Simulation summary

compound & symmetry & functional & bulk modulus K [GPa] \\
\hline
Pd11Ag24Bi & Cm & r²SCAN & 121 \\
YHfN2 & R-3m & GGA-PBEsol & 226 \\